Computed values

Task: estimate the BLYP result for intermetallic RuCo in #156.
Answer: magnetic moment per atom 0.6 μ_B/atom

Q: What does rVV10 give for CdCl2-type cobalt chloride (uniaxial [11-20] strain of -0.8%)?
A: The magnetic moment per atom is 1.0 μ_B/atom.